Relaxed structures from a DFT study of PH3 adsorbed on AlN(10-10), with one OH on each top Al and one H on each top N

They can include metastable forms and reference structures, such as a clean host or a free molecule. Learned potentials proposed many of the starting structures, and made any amorphous part.

A slab (Al48H27N48O12P), relaxed in r2SCAN+rVV10 with the first 66 atoms held:
136
Lattice="10.556 0 0 -4.6852 8.7729 0 0 0 30" pbc="T T F"
H 3.759 1.331 5
H 6.495 2.793 5.001
H -1.322 4.256 5
H 1.415 5.717 5.001
H 4.154 7.18 5
H -3.665 8.642 5.001
O 1.744 0.235 5.521
O 4.482 1.697 5.521
O 7.219 3.159 5.521
O -0.599 4.622 5.521
O 2.139 6.083 5.521
O 4.877 7.546 5.521
H 8.129 1.276 6.295
H 0.311 2.738 6.295
H 3.049 4.2 6.295
H 5.787 5.662 6.295
H -2.032 7.125 6.295
H 0.706 8.587 6.295
Al 1.382 0.71 7.15
N 8.305 0.917 7.241
Al 4.12 2.172 7.15
N 0.487 2.38 7.241
Al 6.857 3.634 7.15
N 3.225 3.842 7.241
Al -0.961 5.096 7.15
N 5.963 5.304 7.241
Al 1.777 6.558 7.15
N -1.856 6.766 7.241
Al 4.515 8.021 7.15
N 0.882 8.228 7.241
Al 6.636 0.75 8.088
N 3.014 0.944 8.072
Al -1.182 2.212 8.088
N 5.751 2.406 8.072
Al 1.556 3.675 8.088
N 8.489 3.868 8.072
Al 4.293 5.137 8.088
N 0.671 5.33 8.072
Al -3.525 6.599 8.088
N 3.409 6.792 8.072
Al -0.787 8.061 8.088
N -4.409 8.254 8.072
N 6.924 0.212 9.869
Al 2.738 1.462 9.861
N -0.894 1.675 9.868
Al 5.475 2.924 9.861
N 1.844 3.137 9.868
Al -2.343 4.386 9.861
N 4.582 4.599 9.869
Al 0.395 5.848 9.861
N -3.237 6.061 9.869
Al 3.133 7.31 9.861
N -0.499 7.523 9.869
Al -4.685 8.772 9.861
Al 5.278 0.001 10.768
N 1.645 0.212 10.762
Al 8.015 1.463 10.768
N 4.383 1.675 10.762
Al 0.197 2.925 10.768
N 7.121 3.137 10.762
Al 2.935 4.387 10.768
N -0.697 4.599 10.762
Al 5.673 5.849 10.768
N 2.041 6.061 10.762
Al -2.145 7.311 10.768
N 4.778 7.523 10.762
Al 1.368 0.731 12.553
N 8.293 0.944 12.556
Al 4.105 2.193 12.552
N 0.475 2.406 12.558
Al 6.844 3.656 12.551
N 3.211 3.867 12.558
Al -0.974 5.118 12.552
N 5.95 5.33 12.556
Al 1.763 6.58 12.552
N -1.867 6.793 12.559
Al 4.502 8.043 12.552
N 0.869 8.254 12.558
N 5.753 2.406 13.449
N -2.066 3.867 13.45
N 3.41 6.792 13.45
Al 6.647 0.732 13.455
N 3.013 0.943 13.453
Al -1.171 2.193 13.457
Al 1.567 3.654 13.462
Al 4.304 5.118 13.456
N 0.672 5.329 13.453
Al -3.515 6.58 13.457
Al -0.776 8.042 13.461
N -4.409 8.255 13.454
Al -0.01 0.021 15.235
N 6.926 0.214 15.24
Al 2.727 1.479 15.234
N -0.895 1.675 15.245
Al 5.465 2.946 15.228
Al -2.354 4.407 15.228
N 4.581 4.6 15.242
Al 0.384 5.869 15.232
N 7.317 6.061 15.243
Al 3.123 7.331 15.229
N 1.843 3.136 15.254
N -0.499 7.524 15.253
N 1.66 0.186 16.081
N 4.401 1.65 16.069
N 7.135 3.112 16.076
N -0.684 4.576 16.075
N 2.055 6.038 16.076
N 4.792 7.498 16.078
Al 8.024 1.44 16.164
Al 0.202 2.903 16.169
Al 2.947 4.367 16.168
Al 5.681 5.825 16.165
Al -2.139 7.286 16.168
Al 0.608 8.752 16.167
H 1.49 0.522 17.037
H 4.197 1.979 17.02
H 6.936 3.457 17.022
H -0.885 4.92 17.021
H 1.859 6.383 17.023
H 4.593 7.84 17.025
O 8.211 0.877 17.796
O 0.352 2.347 17.804
O 3.167 3.844 17.809
O 5.869 5.259 17.796
O -1.973 6.683 17.789
O 0.855 8.216 17.8
H 8.926 1.274 18.307
H 1.068 2.703 18.34
H 3.901 4.253 18.283
H 6.59 5.653 18.301
H 1.614 8.6 18.256
H -1.345 7.128 18.366
P 3.389 1.127 19.521
H 4.628 1.813 19.535
H 3.8 0.172 20.488
H 2.792 1.986 20.48

A slab (Al48H27N48O12P), relaxed in r2SCAN+rVV10 with the first 66 atoms held:
136
Lattice="10.556 0 0 -4.6852 8.7729 0 0 0 30" pbc="T T F"
H 3.759 1.331 5
H 6.495 2.793 5.001
H -1.322 4.256 5
H 1.415 5.717 5.001
H 4.154 7.18 5
H -3.665 8.642 5.001
O 1.744 0.235 5.521
O 4.482 1.697 5.521
O 7.219 3.159 5.521
O -0.599 4.622 5.521
O 2.139 6.083 5.521
O 4.877 7.546 5.521
H 8.129 1.276 6.295
H 0.311 2.738 6.295
H 3.049 4.2 6.295
H 5.787 5.662 6.295
H -2.032 7.125 6.295
H 0.706 8.587 6.295
Al 1.382 0.71 7.15
N 8.305 0.917 7.241
Al 4.12 2.172 7.15
N 0.487 2.38 7.241
Al 6.857 3.634 7.15
N 3.225 3.842 7.241
Al -0.961 5.096 7.15
N 5.963 5.304 7.241
Al 1.777 6.558 7.15
N -1.856 6.766 7.241
Al 4.515 8.021 7.15
N 0.882 8.228 7.241
Al 6.636 0.75 8.088
N 3.014 0.944 8.072
Al -1.182 2.212 8.088
N 5.751 2.406 8.072
Al 1.556 3.675 8.088
N 8.489 3.868 8.072
Al 4.293 5.137 8.088
N 0.671 5.33 8.072
Al -3.525 6.599 8.088
N 3.409 6.792 8.072
Al -0.787 8.061 8.088
N -4.409 8.254 8.072
N 6.924 0.212 9.869
Al 2.738 1.462 9.861
N -0.894 1.675 9.868
Al 5.475 2.924 9.861
N 1.844 3.137 9.868
Al -2.343 4.386 9.861
N 4.582 4.599 9.869
Al 0.395 5.848 9.861
N -3.237 6.061 9.869
Al 3.133 7.31 9.861
N -0.499 7.523 9.869
Al -4.685 8.772 9.861
Al 5.278 0.001 10.768
N 1.645 0.212 10.762
Al 8.015 1.463 10.768
N 4.383 1.675 10.762
Al 0.197 2.925 10.768
N 7.121 3.137 10.762
Al 2.935 4.387 10.768
N -0.697 4.599 10.762
Al 5.673 5.849 10.768
N 2.041 6.061 10.762
Al -2.145 7.311 10.768
N 4.778 7.523 10.762
Al 1.368 0.731 12.552
N 8.293 0.944 12.558
Al 4.106 2.194 12.552
N 0.474 2.406 12.557
Al 6.843 3.656 12.552
N 3.213 3.868 12.558
Al -0.975 5.118 12.552
N 5.95 5.33 12.558
Al 1.764 6.58 12.551
N -1.868 6.792 12.557
Al 4.501 8.042 12.552
N 0.87 8.255 12.557
N 0.672 5.329 13.45
Al 6.647 0.731 13.459
N 3.015 0.944 13.451
Al -1.171 2.193 13.458
N 5.752 2.405 13.453
Al 1.567 3.655 13.458
N 8.489 3.867 13.451
Al 4.304 5.117 13.459
Al -3.515 6.58 13.458
N 3.41 6.792 13.452
Al -0.776 8.042 13.457
N -4.409 8.255 13.453
Al -0.01 0.021 15.234
N 6.924 0.213 15.247
Al 2.728 1.482 15.231
N -0.894 1.676 15.247
Al 5.464 2.944 15.234
N 1.843 3.136 15.246
Al 8.201 4.407 15.23
N 4.581 4.599 15.248
Al 0.385 5.869 15.229
N 7.317 6.061 15.245
Al 3.122 7.331 15.231
N -0.498 7.524 15.243
N 1.663 0.186 16.076
N 4.398 1.649 16.081
N 7.136 3.112 16.079
N -0.684 4.576 16.072
N 2.055 6.036 16.077
N 4.792 7.499 16.079
Al 8.026 1.44 16.168
Al 0.205 2.906 16.166
Al 2.943 4.364 16.168
Al 5.682 5.827 16.168
Al -2.133 7.286 16.163
Al 0.602 8.75 16.168
H 1.486 0.521 17.031
H 4.193 1.989 17.028
H 6.937 3.458 17.025
H -0.88 4.918 17.02
H 1.853 6.382 17.022
H 4.588 7.845 17.024
O 8.223 0.877 17.798
O 0.385 2.373 17.807
O 3.127 3.798 17.797
O 5.878 5.266 17.799
O -1.93 6.711 17.791
O 0.792 8.173 17.793
H 8.92 1.289 18.321
H 1.127 2.741 18.302
H 3.828 4.191 18.328
H 6.593 5.655 18.315
H -1.222 7.125 18.299
H 1.483 8.577 18.328
H 6.091 8.209 18.942
P -3.44 8.764 19.752
H 0.321 0.658 20.598
H -3.368 7.614 20.581
